Q: What does transition-state theory on HSE06-D3(BJ)//r2SCAN+rVV10 give for the reaction N-H* + HfCl4 → N-HfCl3* + HCl on AlN(0001), with NH2 on three in four of the top Al atoms and NH3 on the rest (1.00 nm² cell, gas at 10 Pa) (remark: r2SCAN+rVV10 missed its lab check on sticking probabilities; the polar slab has an unscreened field)?
A: The log10 of the net rate per site in s⁻¹, ignoring competing reactions (150 °C) is 2.7, the log10 of the net rate per site in s⁻¹, ignoring competing reactions (250 °C) is 4.0, the log10 of the net rate per site in s⁻¹, ignoring competing reactions (350 °C) is 4.1 and the log10 of the net rate per site in s⁻¹, ignoring competing reactions (450 °C) is 4.0.